Computed values

We ran DFT (PBEsol) on rhombohedral Al5N2As2Sb in R3m and found that its lowest zone-center optical phonon frequency (negative if imaginary) is 39.24 cm^-1.